Within DD-r2SCAN, the (F(i)–Al(Ga)) defect complex in InGaZnO4 (No. 10) (ordered cation arrangement, net magnetization 3 μB (q = +2), 2 μB (q = +1)) (remark: the same atoms are lower as another defect; such values missed their lab check) is found to have a vertical emission energy if radiative (electron capture at charge +2) of 1.93 eV and a vertical photoionization energy (hole release from charge +2) of 2.15 eV.

Zn on Si's site next to interstitial Si in diamond cubic Si (Fd-3m) (net spin 1 μB at charge +1 and 0 μB at charge 0) was studied in r2SCAN (remark: it has rearranged away from the named sites; such energies were too low in their lab check), where its vertical emission energy if radiative (electron capture at charge +1) equals 0.37 eV, its vertical photoionization energy (electron release from charge 0) equals 0.39 eV, its vertical emission energy if radiative (hole capture at charge 0) equals 0.38 eV and its vertical photoionization energy (hole release from charge +1) equals 0.40 eV.